Simulation summary

Calculations on Cs₃LuBr₆ (Fm3̄m) with MS2 yield an average electron effective mass of 0.41 m0.

With RPBE, we obtain for ordered Ta₁.₅Nb₀.₅O₅ (Cm) (+1.5% biaxial strain in the (100) plane, other dimensions held) (remark: doubtful) an average electron effective mass of 0.45 m0.

Calculations on ZnAg6Cl8 (Fm-3m) with GGA-PBEsol yield an average electron effective mass of 0.27 m0.

With PBE+D3(BJ), we obtain for ordered Cd₀.₅Hg₀.₅Cl₂ (C2/m) an average electron effective mass of 0.42 m0.